Simulation summary

amorphous Ga-Zn-O with Ga:Zn = 1:5, Zn atom (neighbours O at 1.96, 1.96, 2.00 and 2.17 Å; nearest metal Zn at 2.77 Å), non-defective cell, melt-quench realization 7 by r²SCAN (remark: not checked against measurements; a learned potential made the glass) -> initial-state Zn 1s binding-energy shift (relative to its element's mean in the defect-free film) 0.08 eV
amorphous In-Ga-Zn-O (In:Ga:Zn = 1:3:6), Zn atom (bonded to 4 O; 3.45 Å from the defect) at an O vacancy holding one H (charge -1; as H on metal; the missing O was bonded to 1 Ga and 3 Zn; nearest metals Ga at 1.8 Å, Zn at 2.0 Å, Zn at 2.0 Å, Zn at 2.6 Å and In at 3.3 Å) by r²SCAN (remark: not checked against measurements; a learned potential made the glass; it may ionize in a larger cell; metals trap two of the electrons, and in HSE06 such forms are almost never as stable as charge +1; without the cell's charged background, about 0.2 eV higher per unit of positive charge; with the core hole its sign may differ) -> initial-state Zn 1s binding-energy shift (relative to its element's mean in the defect-free film) -0.18 eV, initial-state Zn 1s binding-energy shift (relative to the same atom without the defect) 0.05 eV
amorphous In-Zn-O with In:Zn = 1:5, Zn atom (bonded to 4 O; 3.66 Å from the defect) (the lower in shift of 2 such) at an O vacancy holding one H (charge -1; as H on metal; the missing O was bonded to 1 In and 3 Zn; nearest metals Zn at 1.9 Å, Zn at 2.0 Å, Zn at 2.1 Å, In at 2.6 Å and Zn at 3.1 Å) by r²SCAN (remark: not checked against measurements; a learned potential made the glass; metals trap two of the electrons, and in HSE06 such forms are almost never as stable as charge +1; without the cell's charged background, about 0.2 eV higher per unit of positive charge; with the core hole its sign may differ) -> initial-state Zn 1s binding-energy shift (relative to its element's mean in the defect-free film) -0.20 eV, initial-state Zn 1s binding-energy shift (relative to the same atom without the defect) -0.09 eV
amorphous In-Ga-Zn oxide (In:Ga:Zn = 2:1:3), Zn atom (bonded to 4 O; 3.02 Å from the defect) at interstitial H (charge +1; as a hydroxyl; nearest metals Zn at 2.4 Å, In at 2.7 Å, In at 2.7 Å, Zn at 2.9 Å and Zn at 3.0 Å) by r²SCAN (remark: not checked against measurements; a learned potential made the glass; without the cell's charged background, about 0.2 eV higher per unit of positive charge; with the core hole its sign may differ) -> initial-state Zn 1s binding-energy shift (relative to its element's mean in the defect-free film) -0.03 eV, initial-state Zn 1s binding-energy shift (relative to the same atom without the defect) 0.07 eV
amorphous Ga-Zn-O with Ga:Zn = 1:2, Zn atom (bonded to 4 O; 3.82 Å from the defect) at interstitial H (charge -1; as a hydroxyl; nearest metals Ga at 2.4 Å, Zn at 2.5 Å, Zn at 2.5 Å, Zn at 2.7 Å and Zn at 2.7 Å) by r²SCAN (remark: not checked against measurements; a learned potential made the glass; metals trap two of the electrons, and in HSE06 such forms are almost never as stable as charge +1; includes a lasting rearrangement of the glass; without the cell's charged background, about 0.2 eV higher per unit of positive charge; with the core hole its sign may differ) -> initial-state Zn 1s binding-energy shift (relative to its element's mean in the defect-free film) 0.24 eV, initial-state Zn 1s binding-energy shift (relative to the same atom without the defect) 0.34 eV